First-principles data

Al5AsSb4 (Imm2, #44), (100)-oriented surface, 6.4 Å film by GGA-PBEsol (remark: doubtful) → work function 5.03 eV
TiPdNiGa intermetallic (F-43m, #216), (110)-oriented surface, 4.2 Å film by vdW-DF-cx → work function 4.44 eV